Simulation summary

[r²SCAN on HSE06 geometries] θ-Al2O3 (C2/m, monoclinic), Ga_Al–V_O center, charge +1, spin 1/2, on the Al site with 4 O at a mean 1.77 Å and the O site with 3 Al at a mean 1.83 Å, about Cs symmetry, nucleus: O with 1 Ga at 1.87 Å and 3 Al at 1.92 to 1.97 Å, 1.87 Å from the atom with the most spin (remark: this charge is never the stable one): e²qQ/h for ¹⁷O = -2.80 MHz, net spin within the atom's Voronoi cell = 0.035 electrons
[DD-PBE0 on HSE06 geometries] monoclinic HfO2 (P2_1/c, monoclinic), Sc_Hf–Zr_Hf center, charge 0, spin 1/2, about C1 symmetry, nucleus: O with 3 Hf at 2.04 to 2.18 Å, 2.71 Å from the atom with the most spin (remark: the sign means little, as η is near 1): e²qQ/h for ¹⁷O = -1.46 MHz
[PBEsol on HSE06 geometries] monoclinic ZrO2 (P2_1/c, monoclinic), Al_Zr–N_O center, charge +3, spin 1/2, on the O site with 3 Zr at a mean 2.09 Å, about C1 symmetry, nucleus: O with 1 Al at 1.84 Å and 3 Zr at 2.21 to 2.28 Å, 2.63 Å from the atom with the most spin (remark: the sign means little, as η is near 1): e²qQ/h for ¹⁷O = 0.91 MHz